Calculated properties

- alpha-aluminum fluoride, substitutional Mg on the Al site, using elemental reference phases for the atomic chemical potentials: HSE06 (remark: a lower state may be missing; not checked against measurements) formation energy with Fermi level in mid gap 1.91 eV, most stable charge with Fermi level in mid gap -1 e, formation energy with Fermi level at valence band top (charge +1) 5.38 eV, formation energy with Fermi level at valence band top (charge 0) 5.95 eV, formation energy with Fermi level at valence band top (charge -1) 7.17 eV
- 2-atom iridium nucleus on the clean ZrN(100) surface, most stable structure that is 3D or stands on the surface: r2SCAN+rVV10 (remark: the program warned about an electronic state) shortest Ir-Ir distance within the cluster 2.31 Å, shortest distance to a surface N atom 2.02 Å, net Bader charge on the cluster -1.22 e, net Hirshfeld spin moment on the cluster 1.4 μB, adhesion energy against the free cluster frozen in this shape (positive if bound) 6.43 eV
- first transition state in the aqueous cleavage of the Si-O bond of Si(OH)3-OSi(OH)3 (a cluster model of SiO2) by acid hydrolysis with H3O⁺, 4 further explicit waters, etchant at 1 mol/L, associative path; at this point: Si-O forms: ωB97M-V/SMD//B3LYP-D4 Si-O Wiberg bond order (bond to the leaving group) 0.70, intrinsic atomic orbital charge on the central Si 1.92 e, intrinsic atomic orbital charge on the leaving O -1.01 e, Si-O Wiberg bond order (forming bond) 0.21
- amorphous-phase InGaZnO4, O atom (bonded to 2 In and 1 Ga; 2.46 Å from the defect) at interstitial H (charge +1; as a hydroxyl; nearest metals Zn at 2.4 Å, Ga at 2.5 Å, In at 2.8 Å, In at 2.9 Å and Zn at 2.9 Å): HSE06 on r2SCAN geometries (remark: such values missed their lab check; a learned potential made the glass; includes a lasting rearrangement of the glass; the sign means little, as η is near 1) quadrupole coupling C_Q of ¹⁷O -5.24 MHz
- β-silicon nitride, substitutional P on the N site, 6h N site, charge +1, 1 unpaired electron, no free-carrier scattering, 1e20 defects/cm³, averaged over directions: PBEsol (partly with r2SCAN force constants) + T-matrix and Boltzmann transport (remark: the same calculation in r2SCAN missed its lab check on dopants that give free carriers; the defect's scattering is probably a little low; leaves out scattering by the defect's spin or reorientation; this method makes the pure crystal's conductivity far too high; rough, as an atom is too loosely held to be harmonic) lattice thermal conductivity at 200 K 81.9 W/(m K), lattice thermal conductivity at 400 K 51.7 W/(m K), lattice thermal conductivity at 600 K 38.4 W/(m K)
- water-solvated [Ge(C6H4O2)2(H2O)2] complex, octahedral, singlet, ligand bound by 4 phenolic O; ligand, in any protonation state: catecholate: ωB97M-V/SMD//B3LYP-D4 with no outer waters HOMO energy -8.054 eV, LUMO energy (may be a diffuse state) 0.581 eV, continuum solvation energy -163.7 kJ/mol, dipole moment 13.48 D
- TiN(001)/a-ZrO2/TiN(001) MIM structure with 5.2 added oxygen atoms per nm², Zr atom (bonded to 5 O at 1.94 to 2.32 Å; 3.4 Å into the amorphous ZrO2 from the electrode's outer plane) in a stack: r2SCAN ΔSCF (remark: atoms' shifts narrowly missed their lab check; one small model of the interface; a final state screened by an electron from the metal, up to 1 eV under the poorly screened one; the shift's zero is unsure by a few tenths of an eV) core-level Zr 3d binding-energy shift (relative to the mean line 3 to 5.5 Å from the metal in the amorphous ZrO2) -0.06 eV
- reaction in which HF2⁻ cleaves the Ta–N bond of TaO(OH)2-NHTaO(OH)2, a model fragment of an oxidised tantalum nitride surface, in an aqueous medium, microsolvated by 3 extra waters, 1 mol/L etchant, metal binds the entering ligand first: LC-ωPBE-D3(BJ)/SMD//B3LYP-D4 (remark: this method missed its lab check; includes the metal's uptake of water; the metal may hold too few waters; forms with a further bridge, which can be much lower, were left out) Gibbs energy of the reactant complex relative to the separated reactants (25 °C) -104.7 kJ/mol, Gibbs energy of the first transition state relative to the separated reactants (Ta-F forms and H transfer, 25 °C) -75.3 kJ/mol, Gibbs energy of the intermediate relative to the separated reactants (with the bond whole and a new group other than water on the metal, 25 °C) -157.5 kJ/mol, Gibbs energy of the second transition state relative to the separated reactants (Ta-N breaks and H transfer, 25 °C) -103.9 kJ/mol, Gibbs energy of the product complex relative to the separated reactants (25 °C) -206.3 kJ/mol